{"compound": "YBiO3", "space_group": "No. 15", "system": "Ge replacing Bi, 1 of 8 replaced", "method": "optPBE-vdW", "net spin magnetization integrated over the cell [Bohr magnetons]": 1, "largest atomic spin magnetic moment [Bohr magnetons]": 0.306}
{"compound": "Na5NpO6", "space_group": "No. 12", "system": "neutral missing O atom (site 2 of 2), supercell size: 36 atoms", "method": "PBEsol", "net spin magnetization integrated over the cell [Bohr magnetons]": 2}
{"compound": "In3Al4N7", "space_group": "No. 44", "system": "C replacing N (next to 3 Al and 1 In), 1 of 14 replaced", "method": "r2SCAN", "net spin magnetization integrated over the cell [Bohr magnetons]": 1, "largest atomic spin magnetic moment [Bohr magnetons]": 0.423}
{"compound": "Pd3In", "space_group": "No. 221", "system": "Cr replacing In, 1 of 8 replaced", "method": "HSE06", "remark": "doubtful", "net spin magnetization integrated over the cell [Bohr magnetons]": 3.073}
{"compound": "Li3ScB2O6", "space_group": "No. 14", "system": "Si replacing B, 1 of 8 replaced", "method": "r2SCAN", "net spin magnetization integrated over the cell [Bohr magnetons]": 1, "largest atomic spin magnetic moment [Bohr magnetons]": 0.216}
{"compound": "monoclinic Ba2BiTaO6", "system": "H replacing O (4-fold site), 1 of 18 replaced", "method": "r2SCAN", "net spin magnetization integrated over the cell [Bohr magnetons]": 1, "largest atomic spin magnetic moment [Bohr magnetons]": 0.177}
{"compound": "antiperovskite Ba3SnO", "space_group": "No. 221", "system": "Br replacing O, 1 of 8 replaced", "method": "GAM", "remark": "doubtful", "net spin magnetization integrated over the cell [Bohr magnetons]": 0.023, "largest atomic spin magnetic moment [Bohr magnetons]": 0.000}
{"compound": "LiNbO3-type zinc metatitanate", "space_group": "No. 161", "system": "W replacing Ti, 1 of 8 replaced", "method": "r2SCAN-L", "net spin magnetization integrated over the cell [Bohr magnetons]": 2, "largest atomic spin magnetic moment [Bohr magnetons]": 1.120}
{"compound": "digallium pentatelluride", "space_group": "No. 87", "system": "Mo replacing Te (4-fold site), 1 of 20 replaced", "method": "LDA", "net spin magnetization integrated over the cell [Bohr magnetons]": 4.003, "largest atomic spin magnetic moment [Bohr magnetons]": 3.122}
{"compound": "sodium sulfite", "space_group": "No. 147", "system": "neutral Na on the S site, supercell size: 36 atoms", "method": "HLE16", "net spin magnetization integrated over the cell [Bohr magnetons]": 3, "largest atomic spin magnetic moment [Bohr magnetons]": 0.931}
{"compound": "MgLa3AlS7", "space_group": "No. 173", "system": "Sb replacing S (site 3 of 3), 1 of 14 replaced", "method": "rev-vdW-DF2", "remark": "doubtful: the moment doesn't fit the electron count, so bands are partly filled on this k-mesh", "net spin magnetization integrated over the cell [Bohr magnetons]": 0.504, "largest atomic spin magnetic moment [Bohr magnetons]": 0.121}
{"compound": "KCuHfS3", "space_group": "No. 63", "system": "Nb replacing Hf, 1 of 6 replaced", "method": "AM05", "net spin magnetization integrated over the cell [Bohr magnetons]": 0.998, "largest atomic spin magnetic moment [Bohr magnetons]": 0.673}
{"compound": "hexagonal β-CuCNS", "system": "Zn replacing C, 1 of 8 replaced", "method": "r2SCAN+D4", "net spin magnetization integrated over the cell [Bohr magnetons]": 2, "largest atomic spin magnetic moment [Bohr magnetons]": 1.050}
{"compound": "Ti3SnO8", "space_group": "No. 3", "system": "N replacing O (site 2 of 4), 1 of 32 replaced", "method": "PBEsol", "net spin magnetization integrated over the cell [Bohr magnetons]": 1, "largest atomic spin magnetic moment [Bohr magnetons]": 0.576}
{"compound": "Na2MnGeO4", "space_group": "Pc", "system": "Sb substituting for Mn, 1 in 4", "method": "PBEsol", "remark": "doubtful: the moment doesn't fit the electron count, so bands are partly filled on this k-mesh", "net spin magnetization integrated over the cell [Bohr magnetons]": 14.87, "largest atomic spin magnetic moment [Bohr magnetons]": 4.028}
{"compound": "β-indium monoselenide", "system": "Mn replacing In, 1 of 16 replaced", "method": "r2SCAN+D3(BJ)", "net spin magnetization integrated over the cell [Bohr magnetons]": 3.999, "largest atomic spin magnetic moment [Bohr magnetons]": 4.190}